Computed values

[DFT-PBEsol] KNaMgF4 (space group I4mm), -3.6% biaxial strain in the (001) plane, other dimensions held (remark: doubtful): hole mass (harmonic mean over directions) = 3.725 m_e
[GLLB-SC] Zn3S2Se (space group P3m1): hole mass (harmonic mean over directions) = 0.430 m_e
[DFT-PBEsol] Zr₃Si₃N₈ (space group P6̄) (remark: doubtful): hole mass (harmonic mean over directions) = 3.344 m_e
[DFT-r2SCAN] BaSnHf₂O₆ (space group Pmm2), +0.8% (001) biaxial strain (remark: doubtful): hole mass (harmonic mean over directions) = 2.063 m_e